Formula & Symmetry & Method & Remark & Formation energy [eV/atom] \\
\hline
ordered W0.5Mo0.5Te2 & #59 & optB88-vdW & doubtful: it includes the strain energy of another functional's geometry & -0.14 \\
Pt2In3Sn & #160 & LDA & doubtful: it includes the strain energy of another functional's geometry & -0.48 \\